HfO2 (Pca21), Al on Hf's site, charge 0, spin 1/2, about C1 symmetry, nucleus: O with 3 Hf at 2.01 to 2.22 Å, 2.67 Å from the atom with the most spin
functional: PBEsol on HSE06 geometries
remark: a lower, rearranged state exists; the electron may be partly the host's own
¹⁷O Fermi contact term: -7.40 MHz
anisotropic ¹⁷O hyperfine coupling constant b (A∥ = a + 2b): -13.8 MHz
nuclear quadrupole coupling constant of ¹⁷O: 1.69 MHz
net unpaired spin inside the atomic Voronoi polyhedron: 0.087 electrons